Computed values

According to PET-OMat-S (machine-learned potential), Ni6CuAgIn4 (I4/mmm) has an average volume per atom of 15 Å³/atom.